DFT results

crystal; symmetry; functional; result
C6H8O6U; P-1; r2SCAN+rVV10; "carbon 2p occupation number per atom 2.7; VBM-referenced center of mass of the occupied C 2p partial DOS -3.73 eV; oxygen 2p occupation number per atom 4.5; VBM-referenced center of mass of the occupied O 2p partial DOS -2.42 eV"
SrCaHfSnO6; F-43m; DFT (r2SCAN); "oxygen 2p occupation number per atom 5.1; VBM-referenced center of mass of the occupied O 2p partial DOS -1.96 eV"
Lu4Ni13C4; Cmmm; DFT (r2SCAN); "carbon 2p occupation number per atom 3.5; E_F-referenced center of mass of the occupied C 2p partial DOS -5.75 eV"
C18H12N6O4Zn; C2; r2SCAN+rVV10; "zinc 3d occupation number per atom 9.9; VBM-referenced center of mass of the occupied Zn 3d partial DOS -4.49 eV; carbon 2p occupation number per atom 2.7; VBM-referenced center of mass of the occupied C 2p partial DOS -4.85 eV; oxygen 2p occupation number per atom 4.8; VBM-referenced center of mass of the occupied O 2p partial DOS -2.59 eV"
Li4Ni3Cr3Te2O16; Cm; r2SCAN+U; "nickel 3d occupation number per atom 8.2; E_F-referenced center of mass of the occupied Ni 3d partial DOS -3.42 eV; chromium 3d occupation number per atom 4.1; E_F-referenced center of mass of the occupied Cr 3d partial DOS -2.85 eV; tellurium 5s occupation number per atom 0.8; E_F-referenced center of mass of the occupied Te 5s partial DOS -11.13 eV"
PdAg4Au4; I4/mmm; DFT (r2SCAN); "palladium 4d occupation number per atom 9.5; E_F-referenced center of mass of the occupied Pd 4d partial DOS -2.16 eV; silver 4d occupation number per atom 9.9; E_F-referenced center of mass of the occupied Ag 4d partial DOS -4.54 eV; gold 5d occupation number per atom 9.8; E_F-referenced center of mass of the occupied Au 5d partial DOS -4.22 eV"
La2NiGe3; P6/mmm; DFT (r2SCAN); "lanthanum 5d occupation number per atom 2.1; E_F-referenced center of mass of the occupied La 5d partial DOS -2.36 eV; lanthanum 4f occupation number per atom 0.2; E_F-referenced center of mass of the occupied La 4f partial DOS -1.71 eV; nickel 3d occupation number per atom 8.9; E_F-referenced center of mass of the occupied Ni 3d partial DOS -1.86 eV"
Ba3La2Cr2Ti3O15; Cmmm; r2SCAN+U; "barium 5p occupation number per atom 5.9; VBM-referenced center of mass of the occupied Ba 5p partial DOS -11.01 eV; lanthanum 5d occupation number per atom 1.1; VBM-referenced center of mass of the occupied La 5d partial DOS -3.42 eV; lanthanum 4f occupation number per atom 0.2; VBM-referenced center of mass of the occupied La 4f partial DOS -2.38 eV"